When a coherent epitaxial V layer on the clean TiN(111) surface with Ti as the outermost substrate layer is calculated with r2SCAN+rVV10, the lower principal lattice-mismatch strain referenced to the film material's bcc (110) plane (positive in tension) is 0.4 %, the higher principal coherency strain in the film, against its own bcc (110) (positive if tensile) is 23.0 % and the ε_∥ relative to fcc (111) at the same atomic volume (+ tensile, − compressive) is 12.7 %.